{"formula": "Al4InBSb6", "sg": "#156", "xc": "SevenNet-0 (machine-learned potential)", "compression modulus [GPa]": 48}
{"formula": "Hf3S5Te", "sg": "#156", "xc": "rVV10", "compression modulus [GPa]": 37}
{"formula": "fcc lead", "xc": "PET-OMAD-S (machine-learned potential)", "compression modulus [GPa]": 39, "experiment": "bulk modulus 44 GPa (298 K)"}
{"formula": "NaO (sodium peroxide)", "sg": "#71", "xc": "PBEsol", "compression modulus [GPa]": 49}
{"formula": "Zn2MgSe3", "sg": "#156", "xc": "PBEsol", "compression modulus [GPa]": 58}
{"formula": "ZnIn4P4S", "sg": "R3m", "xc": "PET-OMat-S (machine-learned potential)", "compression modulus [GPa]": 58}
{"formula": "Zr6ScGa2C3", "sg": "C2/m", "xc": "PBEsol", "compression modulus [GPa]": 114}
{"formula": "Pd2CaSrSi2", "sg": "#99", "xc": "PBEsol", "compression modulus [GPa]": 59}
{"formula": "Ba2SbBr", "sg": "#123", "xc": "MACE-MPA-0 (machine-learned potential)", "compression modulus [GPa]": 25}
{"formula": "AlLaTe2", "sg": "#6", "xc": "PET-OMat-S (machine-learned potential)", "compression modulus [GPa]": 47}
{"formula": "SrCaLa2Pd4As4", "sg": "C2/m", "xc": "PBEsol", "compression modulus [GPa]": 85}
{"formula": "Ca4TeSBr2", "sg": "#10", "xc": "HSE06", "compression modulus [GPa]": 31}
{"formula": "VW2Si2C5", "sg": "#156", "xc": "PET-MAD-S 1.6 (machine-learned potential)", "compression modulus [GPa]": 230}
{"formula": "Ca2BrCl7", "sg": "#1", "xc": "PET-MAD-S 1.6 (machine-learned potential)", "compression modulus [GPa]": 17}
{"formula": "YInSc3N5", "sg": "#44", "xc": "PBE0", "compression modulus [GPa]": 200}
{"formula": "SrSiN2", "sg": "Cmce", "xc": "MACE-MPA-0 (machine-learned potential)", "remark": "doubtful: the cell is unstable against strain in DFT", "compression modulus [GPa]": 110}
{"formula": "K2RbP", "sg": "#225", "xc": "MACE-MPA-0+D3(BJ) (machine-learned potential)", "compression modulus [GPa]": 30}
{"formula": "Hg3Ga3TeSe2I3", "sg": "P31m", "xc": "PET-MAD-S 1.6+D3(BJ) (machine-learned potential)", "compression modulus [GPa]": 25}
{"formula": "Ir4YMg", "sg": "#216", "xc": "PBEsol", "compression modulus [GPa]": 216}
{"formula": "GaAlSb2", "sg": "C2/m", "xc": "PET-OMat-S+D3(BJ) (machine-learned potential)", "compression modulus [GPa]": 48}
{"formula": "SnMg8Ge3", "sg": "#221", "xc": "PBEsol", "compression modulus [GPa]": 51}
{"formula": "Au2PtY", "sg": "#123", "xc": "PET-OMAD-S (machine-learned potential)", "compression modulus [GPa]": 143}
{"formula": "Al4NP2As", "sg": "#8", "xc": "PBEsol", "compression modulus [GPa]": 96}
{"formula": "PbNaCsF6", "sg": "#149", "xc": "PBEsol", "compression modulus [GPa]": 19}
{"formula": "Hf3TiC4", "sg": "Cmmm", "xc": "MACE-MPA-0 (machine-learned potential)", "compression modulus [GPa]": 267}
{"formula": "Ni2NbMg", "sg": "#123", "xc": "PBEsol", "compression modulus [GPa]": 132}
{"formula": "CdZnCo4Zr2Hf2", "sg": "#5", "xc": "PET-OMat-S (machine-learned potential)", "compression modulus [GPa]": 138}
{"formula": "MgAs2O6", "sg": "#12", "xc": "MACE-MPA-0 (machine-learned potential)", "compression modulus [GPa]": 51}
{"formula": "RbSiH2", "sg": "C2", "xc": "MACE-MPA-0 (machine-learned potential)", "compression modulus [GPa]": 12}
{"formula": "Al2ZnAgLa", "sg": "#119", "xc": "PBEsol", "compression modulus [GPa]": 82}
{"formula": "Ga2IrRu", "sg": "#123", "xc": "PET-OMAD-S (machine-learned potential)", "compression modulus [GPa]": 215}
{"formula": "PbHfS3Te", "sg": "#156", "xc": "rVV10", "compression modulus [GPa]": 32}